Simulation summary

Formula; Symmetry; Case; Theory; Remark; Formation energy E_f [eV]
monoclinic Cd6S5Se; No. 5; neutral S vacancy (V_S) (site 1 of 3), 36-atom cell, chemical potentials of the pure elements; HSE06 hybrid DFT; doubtful: it includes the strain energy of another functional's geometry; 3.01
orthorhombic Zr2PdSi2; No. 71; neutral Si vacancy (V_Si), 35-atom cell, chemical potentials of the pure elements; HSE06 hybrid DFT; doubtful: it includes the strain energy of another functional's geometry; 3.06